First-principles data

Crystal; Case; Method; Remark; Highest occupied level of the slab's upper half (relative to vacuum) [eV]; Lowest unoccupied level of the slab's upper half (relative to vacuum) [eV]
tetragonal SrTiO3(001) with a TiO2 top layer, initially bare, after 14.9 HCl per nm² are adsorbed; cell area 1.21 nm²; r2SCAN+rVV10; a rebuilt layer, which a real surface needn't reach; -8.11; -5.67
Br-substituted H/4H-SiC(000-1) (one H atop each outermost C, 9.2 H per nm² replaced); cell area 0.98 nm²; HSE06//r2SCAN+rVV10; "a rebuilt layer, which a real surface needn't reach; on the hexagonally stacked one of this polytype's two terraces; r2SCAN+rVV10 missed its lab check on level shifts"; -5.57; -3.41